Computed values

We ran r²SCAN+U on Na4NiTeO6 (P-1) (at 300 K) and found that its median phonon mean free path for heat conduction is 14 nm, its κ-weighted median phonon speed is 3.1 km s⁻¹ and its median lifetime of heat-carrying phonons is 4.3 ps.
We ran DFT (r2SCAN) on TlSc3(BO3)4 (R32) (at 600 K) and found that its lattice thermal conductivity is 2.1 W m⁻¹ K⁻¹, its k_L (no isotope scattering) is 2.1 W m⁻¹ K⁻¹, its lattice thermal conductivity at a grain size of 100 nm is 2.0 W m⁻¹ K⁻¹, its lattice thermal diffusivity (D_lat) is 0.65 mm²/s, its C_V is 3.26 MJ/(m³ K) and its heat-capacity-weighted anharmonic linewidth-to-frequency ratio in percent is 5.2.